DFT results

PET-OMat-S (machine-learned potential) gives Pb2Sn2SeSTe2 in P2/m a θ_D from the mean sound velocity of 188.1 K. HSE12 gives distrontium cuprate in Immm (remark: without LO-TO splitting) a highest phonon wavenumber at q = 0 (without LO–TO splitting) of 523 cm⁻¹. rev-vdW-DF2 gives intermetallic TaRu5 in Cmmm a formation energy of -0.08 eV atom⁻¹. HSE06+D3 gives gold monosulfide in C2/m (biaxially strained by -2.25% in the (100) plane) a strain energy per atom of 6.364 meV atom⁻¹ and an average in-plane normal stress (+ tensile, − compressive) of -1.971 GPa. HSE gives La2Mn2O3Te2 in I4/mmm (-0.8% biaxial strain in the (100) plane) a computed E_gap of 2.24 eV. r2SCAN+SOC gives RbPbH2 in C2 an electron band mass of 0.39 m0. PET-MAD-S 1.6 (machine-learned potential) gives ordered Sn0.5Si2.5N4 in Pm an incompressibility of 190 GPa. r²SCAN gives Au4Ga3 in I4/mmm (on the lattice of Au4Al3) a lowest zone-centre optic mode frequency (negative when imaginary) of 28.39 cm⁻¹. r²SCAN gives V2W in C2/m an incompressibility of 232 GPa. EAM (force field) gives Zr4Cu3PdAl4 in P2/m an incompressibility of 116 GPa. vdW-DF-C09 predicts that ordered Ba0.5Ca0.5F2 in Cmc21 (remark: doubtful) has a hole effective mass (harmonic mean over directions) of 4.149 m0. r²SCAN predicts that intermetallic Ta4Mn in I4/m (remark: without LO-TO splitting) has a highest phonon wavenumber at q = 0 (without LO–TO splitting) of 238 cm⁻¹. PET-MAD-S 1.6 (machine-learned potential) gives Rb2Cd2H4ClF in I4/mmm an incompressibility of 40 GPa. GAM gives intermetallic CdZrNi2 in P4/mmm (remark: without LO-TO splitting) a highest phonon wavenumber at q = 0 (without LO–TO splitting) of 219 cm⁻¹. rigid-ion Morse (force field) gives K2NiF4-type dicalcium silicate in I4/mmm (biaxially strained by +2% in the (100) plane) a lowest zone-centre optic mode frequency (negative when imaginary) of 178.4 cm⁻¹. PET-OMat-S (machine-learned potential) gives ordered Ti0.2Zr0.8 in I4/m an elastic stiffness c44 of 32.71 GPa, a Voigt-Reuss-Hill Poisson ratio ν_VRH of 0.365, a speed of sound (longitudinal, polycrystalline) of 4.362 km/s, a transverse wave speed c_T in a polycrystalline solid of 2.011 km/s and a θ_D from the mean sound velocity of 240.5 K.